Simulation summary

Task: estimate the DFT-r2SCAN result for H hopping between interstitial positions in ordered Hf0.5Zr0.5O2 (Pc, #7) (an ordered alloy, path: the lowest for long-range travel along one line, charge -1) (remark: a rival form or path lies close; not checked against measurements).
Answer: migration barrier at a hydrostatic volumetric strain of -1.5% 0.723 eV, migration barrier at a hydrostatic volumetric strain of +1.5% 0.800 eV, migration energy at -2% biaxial strain in the (001) plane 0.544 eV, migration energy at +2% biaxial strain in the (001) plane 0.990 eV, migration barrier E_m, uniaxially stressed along [100] to -1% strain 0.778 eV and migration barrier E_m, uniaxially stressed along [100] to +1% strain 0.753 eV

Task: estimate the DFT-r2SCAN result for B migration by the interstitial mechanism in CuAu-I ordered InGaAs2 (P-4m2) (an ordered alloy, path: the lowest for long-range travel within one plane, charge +1) (remark: not checked against measurements).
Answer: migration barrier at a hydrostatic volumetric strain of -1.5% 1.037 eV, migration barrier at a hydrostatic volumetric strain of +1.5% 1.031 eV, migration energy at -2% biaxial strain in the (001) plane 0.761 eV, migration energy at +2% biaxial strain in the (001) plane 1.291 eV, migration energy at -1% strain under uniaxial stress along [100] of the tetragonal cell, most favorable orientation 0.948 eV and migration energy at +1% strain under uniaxial stress along [100] of the tetragonal cell, most favorable orientation 1.078 eV

Q: What does DFT-r2SCAN give for Fe migration by the interstitial mechanism in 3C-SiC (F-43m) (path: the lowest for long-range travel, charge 0) (remark: not checked against measurements)?
A: The migration barrier at a hydrostatic volumetric strain of -1.5% is 2.932 eV, the migration barrier at a hydrostatic volumetric strain of +1.5% is 2.705 eV, the lowest migration barrier over all orientations under -2% biaxial strain in the (001) plane is 2.905 eV, the lowest migration barrier over all orientations under +2% biaxial strain in the (001) plane is 2.512 eV, the migration energy at -1% strain under uniaxial stress along [110], most favorable orientation is 2.783 eV and the migration energy at +1% strain under uniaxial stress along [110], most favorable orientation is 2.634 eV.

Q: What does DFT-r2SCAN give for Zn hopping between interstitial positions in m-ZrO2 (path: the lowest for long-range travel within one plane, charge +2) (remark: a rival form or path lies close; not checked against measurements)?
A: The migration barrier at a hydrostatic volumetric strain of -1.5% is 2.193 eV, the migration barrier at a hydrostatic volumetric strain of +1.5% is 1.989 eV, the migration energy at -2% biaxial strain in the (001) plane is 2.291 eV, the migration energy at +2% biaxial strain in the (001) plane is 1.866 eV, the migration barrier E_m, uniaxially stressed along [100] to -1% strain is 2.087 eV and the migration barrier E_m, uniaxially stressed along [100] to +1% strain is 2.112 eV.